Simulation summary

## HfZrO4 (Pc), Rh on Hf's site, net spin 0 μB at charge -1 and 1 μB at charge -2
HISS results
remark: such values missed their lab check
lattice relaxation energy in charge state -1, starting from the relaxed structure of charge state -2: 1.52 eV
Huang–Rhys factor in charge state -1, starting from the geometry of charge state -2: 35
effective mode energy in charge state -1, one-dimensional -1/-2 configuration coordinate: 40 meV
lattice relaxation energy in charge state -2, starting from the relaxed structure of charge state -1: 1.66 eV
Huang–Rhys factor in charge state -2, starting from the geometry of charge state -1: 45
effective mode energy in charge state -2, one-dimensional -1/-2 configuration coordinate: 33 meV

## amorphous oxide of In and Ga in the atomic ratio 1:1, O atom (neighbours Ga at 1.94 Å (which has 5 O), Ga at 2.09 Å (6 O), In at 2.22 Å (5 O), In at 2.24 Å (6 O)), no defects, quench #5, broadening = 1 eV, energy calibrated to expt. ZnO peak
LAK with a full core hole on r2SCAN geometries results
remark: such values missed their lab check; a learned potential made the glass
rising-edge energy at 0.25 Mb in the O K-edge absorption spectrum: 532.22 eV
centre of gravity of the oxygen K-edge X-ray absorption spectrum over 528–548 eV: 538.44 eV
O K-edge absorption peak energy (single peak): 535.7 eV

## Ru(0001) surface with a 1/4 ML p(2×2) oxygen adlayer in hcp hollow sites, surface Ru atom (bonded to 9 Ru, and to C of the adsorbate; 1.2 Å below the adsorbate-free surface's top heavy atom; one of 2 alike) beside intact adsorbed NiCp2, adsorbed at an areal density of 0.99/nm²
RPBE ΔSCF on r2SCAN+rVV10 geometries results
remark: its lab check passed, but had no case like this; partly dissociated, with a bond stretched by over 18%
Ru 3d5/2 binding energy (referenced to the Fermi level, calibrated to one measured line): 279.60 eV
ΔBE(Ru 3d5/2) vs. the substrate peak: -0.40 eV

## H/Si(100) at a coverage of 10.2 nm⁻² (substrate initially bare with p(2×2) buckled dimers), recoil ejection of H from the surface, outermost H atom with 1 H-Si bond to the surface, 3.694 eV recoil along the outward surface normal, 1.18 nm² cell, 0 K, single trajectory
r2SCAN molecular dynamics results
instantaneous E_k of H in the surface-normal direction at 2.14 fs: 2.60 eV
instantaneous E_k of H in the surface-normal direction at 4.94 fs: 1.19 eV
instantaneous E_k of H in the surface-normal direction at 9.15 fs: 0.52 eV
instantaneous E_k of H in the surface-normal direction at 15.17 fs: 0.25 eV

## Pt(MeCp)Me3 adsorbed on bare β-Si3N4(0001), 0.67 intact molecules per nm²
ωB97M-V//r2SCAN+rVV10 results
remark: not checked against measurements; partly dissociated, with a bond stretched by over 18%; the surface is metastable, as it has a lower form; at best metastable, as a reacted form is lower in r2SCAN+rVV10
adsorption energy (negative if bound): -2.45 eV

## bare AlN(10-10) surface, I atom (bonded to Si, and to Al of the surface) of intact adsorbed SiH2I2, adsorbed at an areal density of 1.08/nm²
r2SCAN+rVV10 results
remark: at best metastable, as a reacted form is lower
d(I–Si): 2.84 Å
I–Al bond length to the surface: 2.66 Å
height relative to the topmost heavy atom of the surface before adsorption: 2.5 Å

## amorphous phase of In-Ga-Zn-O with 1:4:1 cation stoichiometry, O atom (bonded to 1 In and 2 Ga; 2.84 Å from the defect) at an O vacancy (charge +2; the missing O was bonded to 1 In and 2 Ga; nearest metals In at 1.8 Å, Ga at 2.2 Å, Ga at 2.5 Å, In at 3.2 Å and Ga at 3.5 Å)
HSE06 on r2SCAN geometries results
remark: such values missed their lab check; a learned potential made the glass; includes a lasting rearrangement of the glass
¹⁷O C_Q: 5.42 MHz

## ZrB2 (P6/mmm), La_Zr
optB86b-vdW on r2SCAN geometries results
remark: not checked against measurements; may not be converged with the cell's size
dissolution energy of La with elemental bulk La and Zr as reference states: 4.09 eV